Calculated properties

compound & space group & system & theory & remark & result \\
\hline
Pd4AgSn & C2/m & (100) surface, 8.4 Å film & r2SCAN+D3(BJ) & - & DOS within ~0.2 eV of EF 0.418 states/eV per atom \\
SnCu3 & - & film with its surfaces parallel to the (001) planes, with a thickness of about 10 Å & vdW-DF3-opt1 & - & DOS within ~0.2 eV of EF 0.385 states/eV per atom \\
RuB2 (ruthenium diboride) & Pmmn & (100) slab, film thickness 5.7 Å & r2SCAN & - & specific surface energy 2.6 J/m^2 \\
YLuO4 & Cm & (010) slab, film thickness 7.3 Å & HSE06 & - & ⟨dNN⟩ 1.914 Å; film thickness measured between the outermost atomic centers 5.572 Å; shortest interatomic contact 1.439 Å \\
Hg2Ba & Imma & - & PBEsol & - & DOS within ~0.4 eV of EF 0.692 states/eV per atom \\
Ni2AuInSb & P3m1 & (11-20) surface, 6.3 Å film & HSE06 & - & calculated energy band gap 0.0 eV \\
GaZnAu6Ba2 & R-3m & (10-10) slab, film thickness 7.9 Å & r2SCAN & - & electron work function 3.7 eV \\
MgGa2GeN4 & I-42m & (100) surface, 9.2 Å film & r2SCAN & - & ⟨dNN⟩ 1.873 Å; film thickness measured between the outermost atomic centers 8.980 Å; shortest interatomic contact 1.793 Å \\
Zr2Ti3N5 & Immm & neutral Ti-on-Zr antisite, 50-atom cell & r2SCAN & - & avg. 1NN radial relaxation around the defect (+ outward, − inward) -0.059 Å; largest host-atom relaxation distance 0.064 Å \\
Cu2CdSiS3Se & Cm & (010) surface, 3.9 Å film & HISS & doubtful: it includes the strain energy of another functional's geometry & specific surface energy 0.5 J/m^2 \\
Pd8Fe2Sb & C2/m & (100) slab, film thickness 13.3 Å & HSE06 & - & calculated energy band gap 0.0 eV \\
Pb5S2I6 & C2/m & two-dimensional structure, 3-layer stack & HSE06 & - & IP 6.3 eV \\